SiGeN2O (space group Cc); r2SCAN meta-GGA; avg. distance from Ge to its 4 NNs 1.810 Å; avg. distance from Si to its 4 NNs 1.701 Å
monoclinic ordered Sn0.5Ge0.5O2 (space group C2); DFT (PBEsol); avg. distance from Ge to its 4 NNs 1.757 Å
orthorhombic ordered Si0.5Ge0.5O2 (space group C222_1); DFT (PBE); avg. distance from Ge to its 4 NNs 1.754 Å